DFT results

Ni2P on AlN(0001); r2SCAN with HSE06 band edges (remark: this method failed its lab check); electron barrier 2.29 eV; hole barrier 3.32 eV
Nb₅Si₃ on Si(100), with segregated Ga; r2SCAN with HSE06 band edges (remark: this method failed its lab check); electron barrier 0.42 eV; hole barrier 0.70 eV
Pt substituting for Ni at the NiSi₂(001)/Si(001) interface, 1.69×10¹⁴ per cm²; HSE06 (remark: this method puts another site lower; an idealized interface; the same calculation in r2SCAN failed its lab check); electron barrier 0.28 eV; hole barrier 0.87 eV
WP₂ on BP(110); r2SCAN with HSE06 band edges (remark: this method failed its lab check); electron barrier 0.93 eV; hole barrier 1.01 eV
hexagonal Zn(0001)/orthorhombic Y₃GaO₆(110) stack; r2SCAN+rVV10 with HSE06 band edges (remark: this method failed a lab check: a barrier's change between two metals on one substrate); electron barrier 2.00 eV; hole barrier 3.43 eV
Zr₅Si₃ on Si(110), with segregated H; r2SCAN with HSE06 band edges (remark: this method failed its lab check); electron barrier 0.34 eV; hole barrier 0.78 eV
(101)-oriented NiGe contact on (111)-oriented germanium, with tin substituted for germanium at the interface, 1.79×10¹⁴ per cm²; HSE06 (remark: an idealized interface; the same calculation in r2SCAN failed its lab check); electron barrier 0.45 eV; hole barrier 0.30 eV
K on Si(100); r2SCAN with HSE06 band edges; electron barrier 0.61 eV; hole barrier 0.51 eV; vs observed: K on Si: Schottky barrier for electrons = 0.73 eV ((111) face, 80 K, n-type Si, polycrystalline metal, UHV cleaved, C-V)
amorphous Ti0.8Mg0.2O1.8 on 4H-SiC; r2SCAN with hybrid band edges (remark: a learned potential made the glass; this method failed a lab check: barrier for electrons); electron barrier -0.355 eV
La(001)/fluorite-type CaF₂(111) stack; r2SCAN+rVV10 with HSE06 band edges; electron barrier 1.99 eV
PdGe on 6H-SiC(0001); r2SCAN with HSE06 band edges (remark: this method failed its lab check); electron barrier 1.30 eV; hole barrier 1.61 eV
tungsten impurity on the Ti site at the C49 TiSi₂(131)/Si(111) interface, 1.3×10¹⁴ per cm²; r2SCAN (remark: an idealized interface; this method failed its lab check); electron barrier 0.65 eV; hole barrier 0.13 eV
interface between a-B₀.₅Ti₀.₅O₁.₀₇N₀.₄₆ and 4H-SiC; r2SCAN with hybrid band edges (remark: a learned potential made the glass; this method failed a lab check: barrier for electrons); electron barrier -0.121 eV
MnSi on Si(110), with segregated Pt; r2SCAN with HSE06 band edges (remark: this method failed its lab check); electron barrier 0.62 eV; hole barrier 0.50 eV
In in place of Si at the interface of Ag(111) on Si(111), 1.95×10¹⁴ per cm²; HSE06 (remark: another sort of site lies lower; a lone dopant may differ; an idealized interface; the same calculation in r2SCAN failed its lab check); electron barrier 0.87 eV; hole barrier 0.28 eV
VPd3 on GaAs(110); r2SCAN with HSE06 band edges (remark: this method failed its lab check); electron barrier 0.59 eV; hole barrier 0.63 eV
TiSi₂(010) [Cmcm]/tetragonal Ca₄Sb₂O(001) stack; r2SCAN+rVV10 with HSE06 band edges (remark: this method failed a lab check: a barrier's change between two metals on one substrate); electron barrier 0.37 eV; hole barrier 0.99 eV
cubic TiTc(110)/tetragonal CaHI(001) stack; r2SCAN+rVV10 with HSE06 band edges (remark: this method failed a lab check: a barrier's change between two metals on one substrate); electron barrier 0.73 eV; hole barrier 3.18 eV
W(111)/1L WSe₂ contact; r2SCAN+rVV10 with HSE06 band edges (remark: this method failed a lab check: a barrier's change between two contacts, against spectra); electron barrier 0.684 eV; hole barrier 1.065 eV
TiSi2 on Si(001), with segregated Er; r2SCAN with HSE06 band edges (remark: this method failed its lab check; 4f levels left out); electron barrier 0.40 eV; hole barrier 0.72 eV
Y(0001)/rock salt-type KCl(001) stack; r2SCAN+rVV10 with HSE06 band edges; electron barrier 1.31 eV
Hf₃Ge₂ on diamond(110); r2SCAN with HSE06 band edges (remark: this method failed its lab check); electron barrier 4.13 eV; hole barrier 1.16 eV
PdCoO2 on 4H-SiC(000-1); r2SCAN with HSE06 band edges (remark: this method failed its lab check); electron barrier 2.86 eV; hole barrier 0.27 eV
Pt(111) on Ga2O3(11−20) (corundum structure); r2SCAN+rVV10 with HSE06 band edges; electron barrier 1.16 eV; vs observed: Pt on Ga2O3 (β): Schottky barrier for electrons = 1.58 eV (1.1e+17 carriers per cm³, n-type, ideality factor 1.03, I-V)
cubic TaC(100)/cubic YNiSb(100) stack; r2SCAN+rVV10 with HSE06 band edges (remark: this method failed a lab check: a barrier's change between two metals on one substrate); electron barrier 0.16 eV; hole barrier 0.24 eV
W₅Si₃ on Ga₂AsSb(001); r2SCAN with HSE06 band edges (remark: this method failed its lab check); electron barrier 0.20 eV; hole barrier 0.21 eV
Ta₃Sn on Si(110); r2SCAN with HSE06 band edges (remark: this method failed its lab check); electron barrier 0.36 eV; hole barrier 0.75 eV
interface between a-Hf₀.₇B₀.₃O₁.₈₅ and 1L MoS₂; r2SCAN with hybrid band edges (remark: a learned potential made the glass; this method failed its lab check); electron barrier 2.389 eV; hole barrier 2.337 eV
Ti₃Sb on 6H-SiC(0001̄); r2SCAN with HSE06 band edges (remark: this method failed its lab check); electron barrier 0.67 eV; hole barrier 2.24 eV
C2/m CuAl(001) on Pa-3 PtAs2(100); r2SCAN+rVV10 with HSE06 band edges (remark: this method failed a lab check: a barrier's change between two metals on one substrate); electron barrier 0.24 eV
cubic SrPd₂(110)/cubic ScPtSb(110) stack; r2SCAN+rVV10 with HSE06 band edges (remark: this method failed a lab check: a barrier's change between two metals on one substrate); electron barrier 0.93 eV; hole barrier -0.15 eV
Y5Si3 on InAs(110); r2SCAN with HSE06 band edges (remark: this method failed its lab check); electron barrier -0.48 eV; hole barrier 0.73 eV